Calculated properties

Calculations on rhombohedral Hf$_4$AsN$_4$Br$_2$ (#166) with r²SCAN+D4 yield a shear elastic modulus of 28 GPa and an elastic modulus of 75 GPa. Calculations on orthorhombic SrCaSnSi$_2$ (#62) with r2SCAN meta-GGA yield a total magnetic moment per atom of 0.00 μB/atom. Calculations on orthorhombic Ta$_9$As (#63) with r²SCAN+rVV10, from the optical spectrum yield an intraband plasma energy ħω_p of 4.02 eV. With HSE06 hybrid DFT, we obtain for trigonal Al$_7$Sn$_2$GeSiSb$_7$ (#156) a theoretical smallest direct gap of 1.01 eV. Calculations on tetragonal AgZnPSe$_4$ (#82) with r²SCAN+rVV10 yield a total magnetic moment per atom of 0.00 μB/atom. Calculations on rhombohedral LiTaO$_2$ (#160) with r2SCAN meta-GGA yield a r2SCAN high-frequency relative permittivity of 7.27. With r2SCAN meta-GGA, we obtain for tetragonal ScZrN$_2$ (#129) an atomic volume of 11.7 A^3/atom. Calculations on SrCdO2 (I41/amd) with Boltzmann transport with scattering in proportion to the density of states (r²SCAN's bands fitted to HSE06's, with spin-orbit coupling) yield a thermopower at 600 K for hole doping of 10²¹ cm⁻³ in the DOS scattering model of 204 μV K⁻¹. With r2SCAN meta-GGA, we obtain for tetragonal CaY$_2$Te$_8$Se$_2$ (#115) an intraband plasma frequency for a-axis polarisation of 8.70 eV, an ω$_p$ (E ∥ b) of 8.70 eV, a ħω_p,c of 0.24 eV and an in-plane ⟨ω$_p$⟩ (r2SCAN) of 8.70 eV. Calculations on Sc2TcNi (Fm-3m) with r²SCAN+rVV10 yield a total magnetic moment per atom of 0.00 μB/atom. Calculations on the (213) facet of tetragonal CoTiN$_2$ (#122) with r2SCAN meta-GGA (remark: may be polar) yield a γ$_{surf}$ of 1.94 J/m². Calculations on hexagonal InPbBi (#186) with r²SCAN+rVV10 yield an atomic volume of 30.0 A^3/atom.